Simulation summary

At the PET-OMAD-S (machine-learned potential) level, WHfN2 (P-6m2) shows an energy of formation of -0.93 eV/atom.

At the rev-vdW-DF2 level, the point defect Ag_Sn (site 3 of 3) in Sn3CuO4 (P4mm) (sublattice concentration 1/12) shows a substitution energy of 2.47 eV.

At the PBE level, NiW2Fe2 (Cmmm) shows a density of states within about 0.4 eV of the Fermi level of 1.004 states/eV per atom.

At the PBE level, the point defect Ti_Zr (site 1 of 2) in VZr2N3 (P-3m1) (x_Ti = 25%) shows a lattice constant a of 3.112 Å, a lattice constant c of 15.10 Å, a mean distance from the doped site to its 6 nearest neighbours of 2.153 Å and a change in volume per atom of -4.308 %.

According to PBE, the (11-20) surface of ZrRuN2 (R-3m) (10.0 Å film) has a surface energy of 2.68 J/m2.

At the r2SCAN level, the point defect Sb_Si (site 2 of 2) in α-Si3N4 (P31c) (sublattice concentration 1/12) (remark: doubtful: it includes the strain energy of another functional's geometry) shows a substitution energy of 7.01 eV.

According to r2SCAN+D3(BJ), In3GaTe4 (Pm) has a volume of 34.5 Å³/atom.

At the PBE level, Be2CaGe2 (P4/nmm) shows a density of states within about 0.4 eV of the Fermi level of 0.160 states/eV per atom.

At the PBEsol level, a sheet of TiSnSe4 (remark: doubtful: it includes the strain energy of another functional's geometry) shows an energy of formation of -0.65 eV/atom.

At the PBEsol level, Sn2GeSi21 (Cm) shows an energy of mixing from SnSi7 and GeSi7 in the Cm structure of -2.020 meV/atom.

At the MACE-MPA-0+D3(BJ) (machine-learned potential) level, Pb substituting for Al (site 2 of 2) in InGaAl2O6 (R3) (1 in 8) shows a substitution energy of 6.69 eV.

At the rev-vdW-DF2 level, a sheet of SnBiSbTe4 (R3m) (2 layers) shows a hole mass (harmonic mean over directions) of 0.369 m_e.

According to PBE, Nb2ScYO8 (P2) (remark: doubtful) has a mean electron mass of 2.13 m_e.

At the LDA level, the (010) surface of AlGaInP3 (Cm) (t_film = 7.9 Å) shows an electron affinity of 4.33 eV.

According to CHGNet 0.3.0 (machine-learned potential), the (11-20) surface of CuPt-ordered InGaP2 (R3m) (4.0 Å film) has a surface energy of 0.27 J/m2.

At the r2SCAN level, GeSi3C3Sn (Pm) shows a volume of 14.3 Å³/atom.

At the PBEsol level, a neutral Ti vacancy in TiTaSi2 (P-6m2) (36-atom cell) shows a density of states within about 0.4 eV of the Fermi level of 0.584 states/eV per atom.

At the LDA level, a neutral N vacancy (next to 3 Ge) in Ge5SiN8 (I-4) (28-atom cell) shows a calculated widest gap near the Fermi level of 0.510 eV and a calculated gap between filled and empty levels of 0.000 eV.

According to PET-OMAD-S+D3(BJ) (machine-learned potential), Cu4BrCl3 (P-43m) has an energy of formation of -0.36 eV/atom.

According to SevenNet-0+D3(BJ) (machine-learned potential), GaInSe2 (P3m1) has a volume of 27.2 Å³/atom.

At the PBEsol level, AuTa2Zr (Ama2) shows a mean distance from Ta to its 14 nearest neighbours of 3.056 Å.

According to LDA, a 2D sheet of MoW2S3Se3 (Cm) (1-layer slab) has a cleavage energy of 0.33 J/m2.

At the LDA level, the (11-20) surface of Ge2SiC (R3m) (3.5 Å film) shows a surface energy of 0.78 J/m2.

At the PBE level, the point defect V_Cd⁰ (next to 1 S and 3 Se) in Cd3S2Se (P3m1) (24-atom cell, chemical potentials of the pure elements) shows a defect formation energy of 3.38 eV.

At the revTPSS level, the (110) surface of rock-salt CaSe (Fm-3m) (4.2 Å film) shows an ionization energy of 4.90 eV.

At the PBE+D3(BJ) level, a 2D sheet of SnHf2S6 (C2/m) (N = 2 layers) shows a hole mass (harmonic mean over directions) of 0.438 m_e.

At the PBEsol level, the point defect Ni_Ti (site 1 of 2) in Ti2SrBaO6 (R3m) (sublattice concentration 1/8) shows a substitution energy of 8.38 eV.

At the PBE level, TaTiSiGe (Pmm2) shows an energy of formation of -0.32 eV/atom.

According to EAM (force field), Ni5CoPt8Fe2 (I-42m) has a transverse speed of sound in a polycrystal of 1.879 km/s and an elastic Debye temperature of 270.1 K.

At the r2SCAN level, the (11-20) surface of CdMgSSe (P3m1) (t_film = 6.3 Å) shows an ionization energy of 6.39 eV.

At the PBE level, the (010) surface of AlCrB3 (Cm) (t_film = 7.3 Å) (remark: doubtful: it includes the strain energy of another functional's geometry) shows a surface energy of 2.41 J/m2.

At the PBE level, Pd2SiGe (P2_1) shows a lattice constant a of 4.964 Å, a lattice constant b of 4.722 Å, a lattice constant c of 5.419 Å, a density of 8.249 g/cm³, a mean distance to the nearest neighbour of 2.501 Å and a β of the conventional cell of 96.36 °.